DFT results

formula	space group	case	functional	remark	ΔE relative to R3m [meV per atom]
magnesium cadmium telluride (MgCdTe$_{2}$)	I$\bar{4}$2d, tetragonal	-	r²SCAN+D3(BJ)	-	-0.24
β-SiC	-	-	SevenNet-0+D3(BJ) (machine-learned potential)	-	-2.86
γ-CuI	F-43m	-	SevenNet-0+D3(BJ) (machine-learned potential)	-	-0.05
calcium bismuth oxide (CaBi$_{2}$O$_{4}$)	Cmcm, orthorhombic	-	DFT-PBE	-	40.76
magnesium zinc oxide (MgZnO$_{2}$)	R$\bar{3}$m, rhombohedral	-	MACE-MPA-0 (machine-learned potential)	-	27.70
zinc-blende ZnS	F-43m	-	DFT-PBE	-	-0.94
cubic BaTiO$_{3}$	-	-	PBE+U	-	3.39
BiAs	P63/mmc	-	r²SCAN+D3(BJ)	doubtful: it includes the strain energy of another functional's geometry	135.0
tungstenite (WS$_{2}$)	P6$_{3}$/mmc, hexagonal	-	DFT-PBE	doubtful: it includes the strain energy of another functional's geometry	-1.25
orthorhombic perovskite KNbO$_{3}$	-	starting from the Amm2 structure	DFT-r2SCAN	doubtful: it includes the strain energy of another functional's geometry	0.45
cadmium zinc selenide (CdZnSe$_{2}$)	P3m1, trigonal	-	WC	doubtful: it includes the strain energy of another functional's geometry	2.75
orthorhombic perovskite CdSnO$_{3}$	-	-	DFT-r2SCAN	-	-263.9
gallium aluminum nitride (GaAlN$_{2}$)	P3m1, trigonal	-	DFT-PBEsol	-	-10.61
cubic perovskite SrTiO$_{3}$	-	-	DFT-PBEsol	-	0.04
magnesium aluminum oxide (MgAl$_{2}$O$_{4}$)	Imma, orthorhombic	-	MACE-MPA-0 (machine-learned potential)	-	-2.37
GeSb2S4	R-3m	-	r²SCAN+rVV10	doubtful: it includes the strain energy of another functional's geometry	143.0
bismuth antimonide (BiSb)	Fm$\bar{3}$m, cubic	-	rSCAN	-	71.56
SiSn	Fm$\bar{3}$m, cubic	-	GFN1-xTB (tight binding)	-	-133.9
Cd$_{2}$SeTe	P$\bar{4}$m2, tetragonal	-	MS2	-	-3.42
cadmium manganese telluride (CdMnTe$_{2}$)	P4/mmm, tetragonal	-	DFT-r2SCAN	not the ground state; doubtful: it includes the strain energy of another functional's geometry	133.6
BN	P$\bar{6}$m2, hexagonal	-	MACE-MPA-0 (machine-learned potential)	doubtful: it includes the strain energy of another functional's geometry	-1.01
gallium selenide (GaSe)	P6$_{3}$/mmc, hexagonal	-	r²SCAN+rVV10	doubtful: it includes the strain energy of another functional's geometry	286.1
lithium silver oxide (LiAgO)	F$\bar{4}$3m, cubic	-	DFT-PBE	-	166.9
indium aluminum nitride (InAlN$_{2}$)	I$\bar{4}$2d, tetragonal	-	PET-OMat-S (machine-learned potential)	-	-93.79